At the r2SCAN+rVV10 level, polar orthorhombic (Pca21) HfO2 with Si on 6.25% of the cation sites ((111) film at 0% biaxial strain, one quasi-random Hf30Si2O64 cell) shows an average dynamical charge of Si, Born (transverse) of 4.36 e, an average dynamical charge of Hf, Born (transverse) of 5.18 e and an average dynamical charge of O, Born (transverse) of -2.56 e.
According to r2SCAN meta-GGA, Cu-doped Σ13 (31-40)[0001] symmetric tilt grain boundary in hcp Ru (most energetically favourable site, 1 impurity atom per 0.83 nm²) has a d_min(Cu-Ru) at the Cu solute of 2.41 Å, a Bader charge on the Cu solute atom of 0.01 e and a Cu solute Voronoi volume of 13.6 Å^3.
According to scalar-relativistic MP2, the Zr + Ba system (two neutral atoms in free space) (b = 0 trajectory on the lowest electronic state found, as a function of relative translational energy) (remark: not checked against measurements) has a minimum approach distance at an energy of 1 eV of 2.186 Å, a minimum approach distance at an energy of 3 eV of 2.048 Å, a minimum approach distance at an energy of 10 eV of 1.830 Å, a minimum approach distance at an energy of 30 eV of 1.571 Å, a minimum approach distance at an energy of 100 eV of 1.265 Å and a minimum approach distance at an energy of 300 eV of 0.979 Å.
At the LDA on r2SCAN+rVV10 geometries level, Sc_Ga–V_N pair at the 180° (10-10) DW in wurtzite-phase GaN (inversion boundary IDB* with zigzag structure, defect charge state +1, located at (0.333, 0.667, 0) and (-0.333, 0.333, 0) of the paraelectric parent cell, periodic wall area 99 Å² per defect, wall moved without bending) (remark: not checked against measurements; uncorrected for its images' field, which can attract the wall) shows an overall migration barrier of the domain wall past the defect in the easier direction of 3.868 eV and an overall energy barrier for the domain wall to pass the defect, harder direction of 3.880 eV.
According to RPBE, Bi at the Σ9 (221)[1-10] symmetric tilt grain boundary in fcc Cu (one solute atom per 0.77 nm²) (remark: only its sign in r2SCAN was checked against measurements) has a Rice-Wang change in work of separation per solute atom, solute left in its as-cleaved position (negative if embrittling) of -1.62 eV.
At the B2GP-PLYP-D3(BJ)//ωB97X-D3(BJ) level, the gas-phase dissociative electron attachment e⁻ + TMCTS → C4H15O4Si4 (SMILES C[Si]1O[SiH](C)O[SiH](C)O[SiH](C)O1) + H⁻ (parent molecule: 2,4,6,8-tetramethylcyclotetrasiloxane) (remark: not checked against measurements) shows a thermochemical threshold at 0 K of 3.45 eV.
At the ωB97M-V//ωB97X-D3(BJ) level, the gas-phase dissociation TeCl(SMe)⁺ → Te(SMe)⁺ + Cl (remark: not checked against measurements; a ground state's spin is unsure) shows a 0 K dissociation energy of 2.48 eV.
According to transition-state theory on r2SCAN+rVV10, TiCl4 adsorbed on a full inhibitor layer of bis(dimethylamino)dimethylsilane (bound by SiMe2(NMe2)2 → SiC4H12N* + C2H6N*; 1.1 per nm²), less one molecule per cell, on bare TiN(100) (1.78 nm² cell) (remark: not checked against measurements; its electronic state is in doubt; with estimated vibrations) has an Ea(molecular desorption, 250 °C) in the Arrhenius rate law of 4.45 eV, a base-10 logarithm of the Arrhenius A factor for non-dissociative desorption in s⁻¹ at 250 °C of 18.2, a log10 of the rate coefficient for molecular desorption in s⁻¹ at 150 °C of -34.8, a log10 of the rate coefficient for molecular desorption in s⁻¹ at 250 °C of -24.7 and a log10 of the rate coefficient for molecular desorption in s⁻¹ at 350 °C of -17.8.
At the HSE06 on r2SCAN geometries level, the coherent twin boundary on (111) in BN (space group F-43m) (rotation twin, in-plane biaxial strain of −2%, repeat distance 36 Å along the normal) (remark: not checked against measurements; a shift away from the gap comes only from the repetition) shows a theoretical band-gap shrinkage of -0.048 eV, a ΔE_VBM (E_VBM minus that of the perfect crystal) of 0.014 eV and a conduction band offset relative to the perfect crystal (positive upward) of 0.062 eV.
At the r2SCAN+rVV10 level, a full inhibitor layer of (dimethylamino)trimethylsilane (bound by SiMe3(NMe2) + H* → SiC3H9* + C2H7N) on OH- and NH-terminated β-Si3N4(0001) (6.0 OH/nm², 6.0 NH/nm²) (surface cell area 1.50 nm², 2.0 molecules nm⁻²) (remark: the slab has a lower form) shows a maximum pinhole diameter after loss of the most weakly bound molecule of 8.0 Å, a fractional coverage based on van der Waals radii of 0.67, a largest opening diameter of 1.6 Å and an average layer height above the surface, taken at the molecules' uppermost atoms of 3.3 Å.
At the B2GP-PLYP-D3(BJ)//ωB97X-D3(BJ) level, gaseous InMe2(CH2tBu) (name: dimethyl(neopentyl)indium) (remark: not checked against measurements) shows an IP_vert of 8.46 eV, an IE_ad of 7.49 eV, an adiabatic electron affinity (EA_a) of 0.26 eV and a first VDE of the corresponding monoanion of 0.98 eV.
According to r2SCAN with semicore states, a Ga atom (bonded to 4 O at 1.83 to 1.91 Å) in a-InGaO (In:Ga = 1:2) (quenched, defect-free, sample ID 2) (remark: such values missed their lab check; a learned potential made the glass) has a nuclear quadrupole coupling constant C_Q of ⁷¹Ga of -16.8 MHz.